First-principles data

CuPt-ordered GaAlAs₂, hole carriers / HSE06 + SOC / Seebeck coefficient at 600 K (doping 1e+18 per cm³): 570 μV/K / Seebeck coefficient at 600 K (doping 1e+19 per cm³): 374 μV/K / Seebeck coefficient at 600 K (doping 1e+20 per cm³): 196 μV/K / Seebeck coefficient at 600 K (doping 1e+21 per cm³): 81 μV/K
YCu₂Si₂ (I4/mmm, #139) / r²SCAN / plasma energy: 5.1 eV / root mean square Fermi speed: 0.82 ×10⁶ m/s / states of both spins at Fermi level: 0.23 per eV per atom / electron phonon coupling lambda: 0.22 / transport electron phonon coupling: 0.24 / phonon energy below which half of the transport coupling lies: 19 meV